Computed values

crystal  system  method  remark  non-dissociative adsorption energy (negative if bound) [eV]
a-SiO₂ slab with 4.1 surface OH per nm²  bis(2,4-dimethylpentadienyl)ruthenium adsorbed on a full inhibitor layer of acetic acid (bound by AcOH + OH* → C2H3O2* + H2O; 3.4 per nm²), less one molecule per cell,, surface cell area 1.45 nm²  ωB97M-V//r2SCAN+rVV10  not checked against measurements; one patch of a glass that a learned potential made; the slab has a lower form  -0.85
Ru(0001) (clean surface)  tetrakis(dimethylamido)hafnium adsorbed on a full inhibitor layer of isopropanol (bound by iPrOH → C3H7O* + ½ H2; 3.8 per nm²), less one molecule per cell,, surface cell area 1.57 nm²  r2SCAN+rVV10  not checked against measurements; it binds more strongly between the inhibitors; the inhibitors move aside, over an unknown barrier  -1.18